- ZrTiSi (space group P4/nmm): HSE06 density of states within about 0.2 eV of the Fermi energy 0.552 states/eV per atom
- ScAlO3 perovskite (space group Pnma), (100) surface, 10.4 Å film: r2SCAN+D3(BJ) surface energy per unit area 2.1 J/m^2
- SnSiCo6Ge4 (space group P6/mmm, No. 191): r2SCAN (remark: doubtful) density of states within about 0.4 eV of the Fermi energy 0.432 states/eV per atom
- AlGa3N3P (space group R3m, No. 160), O_N defect, substituted fraction x = 1/12: PBEsol+D3(BJ) (remark: doubtful: it includes the strain energy of another functional's geometry) energy of substitution -1.9 eV